Calculated properties

At the r²SCAN+rVV10 level, Ru(EtCp)2 adsorbed on amorphous HfO2 with 6.7 F per nm² (molecular adsorption, coverage 0.84 nm⁻²) (remark: one small patch, and a learned potential made the glass; the surface is metastable, as it has a lower form) shows a closest bonding distance of adsorbate C to surface Hf of 2.87 angstrom, a largest change in Ru–C bond distance upon adsorption of -0.038 angstrom and a largest change in C-C bond length on adsorption of 0.016 angstrom. According to r²SCAN, oxygen interstitial close to the amorphous ZrO$_{2}$/amorphous Al$_{2}$O$_{3}$ interface (a-ZrO$_{2}$, 4.3 Å from interface 1, bonding 1 O + 2 Zr (charge +2) / 3 Zr (charge -2)) (remark: one site in one model; shallow levels aren't counted; includes a wider rearrangement of the stack; the defect moves or rebonds away from this site; its depth differs with its charge) has an equilibrium charge state for E$_{F}$ = E$_{VBM}$ of a-ZrO$_{2}$ of 2 e and a q at E$_{F}$ = E$_{CBM}$ of amorphous ZrO$_{2}$ of -2 e. According to r²SCAN+rVV10, the band of the S-H stretch of weakly hydrogen-bonded SH bonded to three Zn (2 modes per cell) on H$_{2}$S-covered zinc-blende ZnS(110) (one molecule per topmost Zn, degree of dissociation into SH and H equal to 1/3) (in-plane cell area of 1.2 nm²) (remark: not checked against measurements) has an out-of-plane IR intensity per cell of 5.5 km/mol. At the binary-encounter-Bethe (BEB) theory on G0W0 levels//ωB97X-D3(BJ) level, gaseous NbCl2 (name: niobium dichloride) (remark: not checked against measurements) shows a Maxwellian electron-impact ionization rate coefficient at T$_{e}$ = 2 eV of 5.4e-16 m³/s, a Maxwellian electron-impact ionization rate coefficient at T$_{e}$ = 3 eV of 3.8e-15 m³/s, a Maxwellian electron-impact ionization rate coefficient at T$_{e}$ = 5 eV of 2.2e-14 m³/s and a Maxwellian electron-impact ionization rate coefficient at T$_{e}$ = 10 eV of 1e-13 m³/s. At the r²SCAN + transition-state theory level, interstitial H in amorphous In-La oxide (In:La = 5:1) (mean over sites) (remark: a learned potential made the glass; not checked against measurements) shows a log10 k$_{hop}$(100 °C) in s⁻¹, minimum-E$_{a}$ H⁺ transfer to a neighbouring O, defect charge +1 of 5.1, a log10 k$_{hop}$(250 °C) in s⁻¹, minimum-E$_{a}$ H⁺ transfer to a neighbouring O, defect charge +1 of 7.4 and a log10 k$_{hop}$(400 °C) in s⁻¹, minimum-E$_{a}$ H⁺ transfer to a neighbouring O, defect charge +1 of 8.6. At the rev-vdW-DF2 level, the reaction (CH3)2NNH2* → N(CH3)2* + NH2* on Ru(0001) precovered with 1.3 cod per nm² (1.59 nm² cell, cod: 1,5-cyclooctadiene) shows a N···N distance in the TS, breaking bond of 1.87 angstrom, a transition-state imaginary-mode wavenumber with immobile slab atoms, sign dropped of 386 1/cm, a net QTAIM charge on the adsorbate in the transition state of -0.15 e and a zero-point energy correction to the forward activation energy of -0.10 eV. According to RPBE//rev-vdW-DF2, the reaction Ni(iPr-dad)2* → Ni(iPr-dad)* + iPr-dad* on Al/Ni-terminated NiAl(110) precovered with 1.8 CH3CH(CH2)CH3 per nm² (1.64 nm² cell, iPr-dad: 1,4-diisopropyl-1,4-diazabutadiene) (remark: any barrier to entering the layer is left out; DFT didn't follow the whole path) has a transition-state energy referenced to the vapour-phase reactant of 3.49 eV. At the DD-RSH-CAM level, substitutional lithium on the molybdenum site in rhombohedral molybdenum(IV) sulfide shows a nearest-neighbour Li–S distance, charge state -3 of 2.46 angstrom and an off-centre displacement of the Li atom at charge -3 of 0.02 angstrom. According to r²SCAN, IrAl3 in P63/mmc (Na3As-type structure, in shear on (11-20) along [1-100], other stresses relaxed) has an elastic strain energy per atom at a shear strain of 18.7% of 78.5 meV/atom, an elastic strain energy per atom at a shear strain of 19.2% of 83.5 meV/atom, an elastic strain energy per atom at a shear strain of 19.7% of 87.2 meV/atom, an elastic strain energy per atom at a shear strain of 20.1% of 89.8 meV/atom and an elastic strain energy per atom at a shear strain of 21% of 93.2 meV/atom. At the LAK with a full core hole on r²SCAN geometries level, the mean spectrum of 8 random O atoms in amorphous In2O3 (defect-free, quenched sample 5, 1 eV broadening, energy scale calibrated to ZnO's measured peak) (remark: not checked against measurements; a learned potential made the glass) shows an O K-edge absorption cross section at the 1st of 2 peaks of 1.01 Mb and an oxygen K-edge photoabsorption cross section at peak 2 of 2 of 0.63 Mb. According to r²SCAN+rVV10, acetylacetone (enol) adsorbed on α-quartz SiO2(10-10) with 7.6 vicinal silanols per nm² (molecular adsorption, coverage 0.76 nm⁻²) has a shortest O-H···O hydrogen bond length, from surface H to acceptor O of 1.61 angstrom, a largest change in O–H bond distance upon adsorption of -0.033 angstrom and a largest change in C–O bond distance upon adsorption of 0.011 angstrom. According to GGA-PBEsol, the band of the umbrella of CH3 bonded to Al (the higher in wavenumber of 2 such; 4 modes per cell) at the reacting site after the step O-SiMe3* + Al2Me6 → O-Al2Me5* + SiMe4 (earlier: SiMe3(NMe2) binds at O-H and loses NMe2 as HNMe2) on hydroxyl-terminated α-Al$_{2}$O$_{3}$(0001) (15.3 μ-OH/nm²) (in-plane cell area of 1.4 nm²) (remark: not checked against measurements; the product may have lower forms; rough, from few k-points) has an in-plane IR intensity per cell (x + y) of 84 km/mol. At the PBE0-D3(BJ)/SMD//B3LYP-D4 level, the aqueous cleavage of the Si-O bond of Si(CH3)2(OH)-OSi(OH)3 (a cluster model of a low-k organosilicate) by HO2⁻ (keeping its O-O bond) (3 further explicit waters, etchant at 1 mol/L, associative path) (remark: this method missed its lab check) shows an effective activation Gibbs energy at 25 °C (maximum rise above the lowest preceding minimum, reactants included) of 73.3 kJ mol⁻¹ and a per-bond log10 TST rate (rate in s⁻¹) for 1 M etchant at T = 25 °C of 0.0. According to HSE06 on r²SCAN geometries, an O atom (bonded to 3 In; 3.80 Å from the defect) at interstitial H (charge +1; as a hydroxyl; nearest metals In at 2.6 Å, In at 2.7 Å, In at 2.8 Å, In at 2.9 Å and In at 3.0 Å) in amorphous In-Zn-O with In:Zn = 5:1 (remark: such values missed their lab check; a learned potential made the glass) has a ¹⁷O quadrupole coupling C_Q (eQV_zz/h) of 5.02 MHz. According to RPBE on r²SCAN geometries, vacancy-mediated chromium diffusion in cubic RuTi in Pm-3m (replacing titanium, with a titanium-site vacancy as its partner) (remark: the same calculation in r2SCAN missed its lab check; an upper bound) has a diffusion activation energy at constant vacancy concentration of 2.41 eV. According to HSE, substitutional cobalt on the titanium site in tetragonal strontium titanium oxide (charge -1, spin 2, about C1 symmetry, nucleus: Co with 6 O at 1.85 to 2.03 Å, part of the defect and with the most spin) (remark: transition-metal guests' couplings missed their lab check; the ground state is unsure; some of the distortion may be the host's own; the orbital term is left out, and may be large) has a principal component of A(⁵⁹Co) with the smallest absolute value of -66.7 MHz, a ⁵⁹Co principal hyperfine coupling constant (second largest in magnitude) of -205 MHz, a cobalt-59 hyperfine interaction tensor eigenvalue of greatest magnitude of -206 MHz and a core-polarization contribution to the isotropic hyperfine coupling of ⁵⁹Co of -207 MHz. According to r²SCAN, vacancy-mediated iridium diffusion in cubic zirconium monocarbide in Fm-3m (Zr sublattice, paired with V_Zr, rich limits at the elemental references or the onset of spontaneous vacancy formation, other compounds not considered) (remark: this method missed its lab check; a lower path may be missing; diffusion in real samples may be far faster) has a diffusion activation energy at the equilibrium vacancy concentration under Zr-rich conditions of 10.51 eV and a diffusion activation energy at the equilibrium vacancy concentration under C-rich conditions of 9.37 eV. At the r²SCAN level, a-SnO$_{2}$ with interstitial H (realization no. 3 of the 156-atom cell) (remark: a learned potential made the glass; the activation energy is too high, to judge by measurements on In-Ga-Zn oxides) shows a long-range diffusion barrier relative to the most stable site, q = +1 of 1.21 eV. According to r²SCAN, an N dangling bond (backed by two Si) with Se in place of the N near the interface of nitrided SiO2 on Si0.75Ge0.25(110) strained to Si (0.2 angstroms inside the Si$_{0.75}$Ge$_{0.25}$ from interface 2) (remark: one site in one model; the defect moves or rebonds away from this site; not checked against measurements) has a passivation reaction energy (negative if exothermic) exchanging atoms with trigonal Se and N2 molecules (Fermi level at mid-gap of Si0.75Ge0.25) of 0.92 eV. At the PBEsol at r²SCAN's lattice level, substitutional carbon on the nitrogen site paired with a nitrogen monovacancy in wurtzite aluminium nitride in P6$_{3}$mc (defect charge +2, Cs point symmetry) shows an interatomic distance d_C–Al from the defect C, averaged over 2 adjacent Al atoms of 1.881 angstrom. At the HSE level, a molecule of N$_{2}$ occupying an interstice in an amorphous oxide of Ga and Zn in the atomic ratio 1:1 (next to a void, where at charge 0 it settles as molecular N$_{2}$, one N forming a 2.33 Å bond to Zn and the other lacking metal bonds, Fermi level at the bottom of the conduction band, N$_{2}$ gas as the reference state) (remark: a learned potential made the glass; not checked against measurements; without dispersion; one site in one model) shows an E$_{f}$ (q = 0) of 1.17 eV. At the r²SCAN+rVV10 level, the reaction GaMe3 → GaMe2* + Me* (dissociative adsorption) on clean ZnO(10-10) surface (wurtzite, B4) (A = 1.34 nm² per surface cell) shows a Bader charge on the reacting Zn atom in the transition state of 1.18 e, a Bader charge on the reacting O atom in the transition state of -1.30 e, a Bader charge on the reacting Ga atom in the transition state of 1.43 e and a Bader charge on the reacting C atom in the transition state of -0.46 e. According to r²SCAN ΔSCF on r²SCAN+rVV10 geometries, an F atom (bonded to Ta; F-Ta 1.87 Å; one of 4 alike) of intact adsorbed TaF5 on H-terminated Si(100)-(2×1) (one H per dimer atom) (surface coverage 0.85 nm⁻²) (remark: not checked against measurements; less sure, as electrons probably drifted into a level that the hole pulls down) has a core-level F 1s binding-energy shift relative to F bonded to Ta in gaseous TaF$_{5}$, a mean over 5 such atoms of -2.50 eV and a final-state effect on the F 1s BE shift, referenced to F bonded to Ta in the gas-phase TaF$_{5}$ molecule (average of 5 such atoms) of -1.65 eV. According to r²SCAN-D4/SMD//B3LYP-D4, the aqueous cleavage of the Si-O bond of Si(OH)3-OH by water (helped by acetic acid) (explicit solvation by 3 further H2O, 1 mol dm⁻³ etchant, associative mechanism as an alternative to the lowest route found) (remark: this method missed its lab check) has an effective activation Gibbs energy at 25 °C (maximum rise above the lowest preceding minimum, reactants included) of 61.5 kJ mol⁻¹.